LAK on r2SCAN geometries run on amorphous InGaZnO4, In atom (bonded to 6 O; 3.98 Å from the defect) at an O vacancy holding one H (charge -1; as H on metal; the missing O was bonded to 3 In and 1 Ga; nearest metals Ga at 1.5 Å, Zn at 1.9 Å, Ga at 2.2 Å, Zn at 3.2 Å and Ga at 3.3 Å) (remark: such values missed their lab check, which had only other elements; a learned potential made the glass; metals trap two of the electrons, and in HSE06 such forms are almost never as stable as charge +1; the sign means little, as η is near 1) finished: C_Q (e²qQ/h) of ¹¹⁵In = 142 MHz